DFT-r2SCAN run on Rh(Mo) Σ11 (113)/[1-10] symmetric tilt grain boundary, fcc Rh host with Mo at the boundary, solute coverage of one atom per 0.84 nm² (remark: not checked against measurements) finished: energy change on moving the solute from a substitutional site in bulk Rh to its most stable site on either fracture surface = -0.06 eV